DFT (PBEsol) predicts that orthorhombic Al₃PAsSb (space group C222₁) (remark: doubtful) has a static dielectric constant of 12.
DFT (PBEsol) predicts that orthorhombic Ir₃RhAl₁₂ (space group Imm2) has a formation energy of -0.7 eV per atom.
HSE12 gives substitutional As on the Si site (As_Si) in trigonal Sn₃Ge₈Si (space group P3m1) (1-in-4 replacement) a theoretical gap between filled and empty levels of 0.000 eV.
PET-OMat-S (machine-learned potential) gives substitutional Sb on the Se site (Sb_Se) (site 1 of 2) in monoclinic ordered AgGaSe₁.₅Te₀.₅ (space group C2) (1-in-12 replacement) a substitution energy of 1.4 eV.
HSE06 hybrid DFT predicts that substitutional Ta on the Zr site (Ta_Zr) in orthorhombic perovskite strontium zirconium trioxide (space group Pnma) (1-in-8 replacement) (remark: doubtful) has a net spin moment of the cell of 0.000 μB and a largest spin moment on one atom of 0.000 μB.
DFT-LDA predicts that the (010) surface of Ga2O3 (space group Pbcn) (7.5 Å film) (remark: doubtful: it includes the strain energy of another functional's geometry) has a surface energy of 1.8 J/m².
HSE06 hybrid DFT predicts that the (100) surface of VNbO4 (space group Cmm2) (9.9 Å film) has a density of states within about 0.2 eV of the Fermi level of 0.125 states/eV per atom, a spin polarisation near the Fermi level of 40.32 % and a largest spin moment on one atom of 1.668 μB.
r2SCAN meta-GGA predicts that TaNbW6 (space group Pmmm) has a density of states within about 0.4 eV of the Fermi level of 0.410 states/eV per atom.